| Crystal | System | Method | Remark | Smallest Mo-Mo separation within the cluster [angstrom] | Shortest distance to a surface O atom [angstrom] | Overall charge state of the cluster from Bader charge analysis [e] | Total Hirshfeld spin moment of the cluster [μB] | E_adh, frozen free-cluster reference (positive = bound) [eV] |
|---|---|---|---|---|---|---|---|---|
| a 4-atom Mo cluster on bare α-Al2O3(0001) | lowest heaped or upright form | r²SCAN+rVV10 | - | 2.17 | 2.07 | 0.41 | 0.6 | 6.16 |
| supported Mo cluster of 3 atoms on α-SiO2(101) (cristobalite) with 4.9 single SiOH/nm² | most stable horizontal arrangement | r²SCAN+rVV10 | the flat form isn't level | 2.14 | 2.17 | 0.92 | 0.0 | 1.74 |
| Mo_4 cluster on TiN(111) with O at 100% of the next-layer N sites | most stable horizontal arrangement | r²SCAN+rVV10 | an idealized termination | 2.28 | 2.04 | 2.06 | 0.9 | 5.88 |